Computed values

| Compound | Space group | Functional | Calculated VBM–CBM gap [eV] |
|---|---|---|---|
| Zr2Ag2Mg3Sn | Fmmm, No. 69 | HISS | 0.00 |